Calculated properties

HSEsol gives Pr2O2Se (P-3m1) a maximum local spin moment of 1.900 μ_B.

LDA (VWN) predicts that NiO6Sr2Te (Immm, #71) (moments aligned in the same direction) has a maximum local spin moment of 1.131 μ_B.